First-principles data

TiGeSe4 (space group Cmc21, No. 36) by r2SCAN+rVV10 and r2SCAN => wavenumber of the most intense infrared band 234 cm-1, intensity of the strongest IR band 546 km/mol, sum of IR intensities 1064 km/mol, highest longitudinal-optic (LO) polar mode frequency 335 cm-1